{"compound": "intermetallic NbCo2Cu", "space_group": "No. 139", "method": "MACE-MPA-0 (machine-learned potential)", "shear modulus (Hill average) [GPa]": 79.70, "Young's modulus (Hill average) [GPa]": 211.4, "elastic constant C11 [GPa]": 272.1, "elastic constant C12 [GPa]": 137.1, "elastic constant C13 [GPa]": 190.1, "elastic constant C33 [GPa]": 253.9}
{"compound": "intermetallic Zr2Au4Ag3", "space_group": "No. 12", "method": "PET-MAD-S 1.6 (machine-learned potential)", "shear modulus (Hill average) [GPa]": 33.26, "Young's modulus (Hill average) [GPa]": 91.09, "Poisson's ratio (Hill average)": 0.369, "longitudinal speed of sound in a polycrystal [km/s]": 3.505, "transverse speed of sound in a polycrystal [km/s]": 1.596, "elastic Debye temperature [K]": 203.3}
{"compound": "Cr3NiP4", "space_group": "Cm", "method": "PET-OMat-S (machine-learned potential)", "shear modulus (Hill average) [GPa]": 96.20, "Young's modulus (Hill average) [GPa]": 235.1, "highest zone-centre vibration of the computed cell [cm⁻¹]": 429.5, "energy relative to the Pm order [meV/atom]": 30.45, "Poisson's ratio (Hill average)": 0.222, "longitudinal speed of sound in a polycrystal [km/s]": 6.887}
{"compound": "intermetallic MnPd5", "space_group": "No. 65", "method": "MACE-MPA-0 (machine-learned potential)", "shear modulus (Hill average) [GPa]": 52.53, "Young's modulus (Hill average) [GPa]": 140.3, "Poisson's ratio (Hill average)": 0.336, "longitudinal speed of sound in a polycrystal [km/s]": 4.482, "transverse speed of sound in a polycrystal [km/s]": 2.228, "elastic Debye temperature [K]": 299.5}
{"compound": "intermetallic Zr5Ru4Co", "space_group": "No. 123", "method": "SevenNet-l3i5 (machine-learned potential)", "shear modulus (Hill average) [GPa]": 31.90, "Young's modulus (Hill average) [GPa]": 90.19, "elastic constant C11 [GPa]": 229.3, "elastic constant C12 [GPa]": 148.2, "elastic constant C13 [GPa]": 147.0, "elastic constant C33 [GPa]": 224.0}
{"compound": "In2B2PAs3", "space_group": "No. 8", "method": "PET-OMAD-S (machine-learned potential)", "shear modulus (Hill average) [GPa]": 39.98, "Young's modulus (Hill average) [GPa]": 103.1, "Poisson's ratio (Hill average)": 0.290, "Vickers hardness (empirical estimate) [GPa]": 6.037, "longitudinal speed of sound in a polycrystal [km/s]": 4.990, "transverse speed of sound in a polycrystal [km/s]": 2.714}
{"compound": "intermetallic Co3Mn2Ru2Ni", "space_group": "No. 115", "method": "PET-OMat-S (machine-learned potential)", "shear modulus (Hill average) [GPa]": 110.6, "Young's modulus (Hill average) [GPa]": 254.8, "elastic constant C11 [GPa]": 193.9, "elastic constant C12 [GPa]": 70.94, "elastic constant C13 [GPa]": 79.98, "elastic constant C33 [GPa]": 260.0}
{"compound": "Sc3Sb2Te", "space_group": "No. 15", "method": "MACE-MPA-0 (machine-learned potential)", "shear modulus (Hill average) [GPa]": 40.01, "Young's modulus (Hill average) [GPa]": 99.08, "highest zone-centre vibration of the computed cell [cm⁻¹]": 198.4, "energy relative to the Immm order [meV/atom]": -0.155, "Poisson's ratio (Hill average)": 0.238, "longitudinal speed of sound in a polycrystal [km/s]": 4.620}
{"compound": "intermetallic Ti3Co4Pt", "space_group": "No. 166", "method": "PET-OMat-S (machine-learned potential)", "shear modulus (Hill average) [GPa]": 55.80, "Young's modulus (Hill average) [GPa]": 152.0, "elastic constant C11 [GPa]": 288.4, "elastic constant C12 [GPa]": 155.9, "elastic constant C13 [GPa]": 120.8, "elastic constant C33 [GPa]": 282.6}
{"compound": "intermetallic FePb4", "space_group": "No. 124", "system": "in the FeSn4 lattice", "method": "PET-OMat-S (machine-learned potential)", "remark": "doubtful: it relaxed to a cell whose proportions differ from the given one's by over 8%", "shear modulus (Hill average) [GPa]": 26.20, "Young's modulus (Hill average) [GPa]": 70.65, "elastic constant C11 [GPa]": 105.1, "elastic constant C12 [GPa]": 52.55, "elastic constant C13 [GPa]": 64.14, "elastic constant C33 [GPa]": 137.3}
{"compound": "LaAu2Si2 (lanthanum gold silicide)", "space_group": "No. 129", "method": "PET-OMat-S (machine-learned potential)", "shear modulus (Hill average) [GPa]": 39.82, "Young's modulus (Hill average) [GPa]": 105.9, "elastic constant C11 [GPa]": 145.2, "elastic constant C12 [GPa]": 71.78, "elastic constant C13 [GPa]": 89.27, "elastic constant C33 [GPa]": 147.9}
{"compound": "Y4AlS3 (yttrium aluminum sulfide)", "space_group": "No. 139", "system": "in the Y4InS3 lattice", "method": "PET-OMat-S (machine-learned potential)", "shear modulus (Hill average) [GPa]": 39.98, "Young's modulus (Hill average) [GPa]": 98.53, "elastic constant C11 [GPa]": 140.9, "elastic constant C12 [GPa]": 18.95, "elastic constant C13 [GPa]": 18.50, "elastic constant C33 [GPa]": 159.3}